First-principles data

We ran LDA on a (001)-oriented film of MoNi₂ (~8 Å slab cut parallel to {0001} of the hexagonal parent structure, with Cu occupying the outermost Ni sites) and found that its density of states within about 0.2 eV of the Fermi level is 0.565 states/eV per atom.